Computed values

ZrAgGe [P4/nmm]
functional: N12
density of electronic states g(E) within roughly 0.2 eV on either side of the Fermi level: 0.381 states/eV per atom